Calculations on CaIr2Ge2 (calcium iridium germanide) [I4/mmm] with r²SCAN yield an a of 4.159 angstrom and a unit-cell parameter c of 10.36 angstrom.
Calculations on the (11-20) facet of SrPd2Al intermetallic [R-3m] (8.7 Å film) with PET-OMat-S (machine-learned potential) yield a surface energy per unit area of 0.90 J/m².
Calculations on HfV3N4 [Pm-3m] with GGA-PBEsol yield a formation enthalpy of -1.25 eV/atom.
Calculations on MgGe2I6 [C2/m] with DFT-LDA yield a calculated lowest direct bandgap of 2.288 eV.
With HSEsol+SOC, we obtain for the (010) facet of ScBi3S6 (scandium bismuth sulfide) [P2_1/m] (7.7 Å film) (remark: doubtful: it includes the strain energy of another functional's geometry) a surface energy per unit area of 0.35 J/m².
Calculations on Fe2Ni3Cu [P4/mmm] with EAM (force field) yield a volume of 11.4 Å³ per atom.
With EAM (force field), we obtain for Ni2Fe2Co2Pd intermetallic [Pm] a bulk modulus of 155 GPa.
Calculations on Ni4Au2Cu2Ag intermetallic [Cm] with r²SCAN yield a volume of 13.0 Å³ per atom.
With GGA-PBEsol, we obtain for In5Ga3Sb8 (indium gallium antimonide) [P1] a calculated occupied-unoccupied gap of 0.000 eV.
Calculations on a (110) film of ZrAg4 (about 14 Å thick ({210} on the underlying cubic axes)) with MVS yield a near-Fermi-level density of states (DOS, window half-width ≈ 0.2 eV) of 0.407 states/eV per atom.
Calculations on the (11-20) facet of Cd2Hg3S2Te3 [R3m] (4.4 Å film) with HSE yield a conduction band minimum below the vacuum level of 3.49 eV.
Calculations on Ba_{La} in MgLaYAl intermetallic [F-43m] (1 in 8) with GGA-PBEsol yield an a of 7.499 angstrom, an average of the 8 shortest interatomic distances from the doping site of 3.313 angstrom and a volumetric strain based on volume per atom of 1.386 %.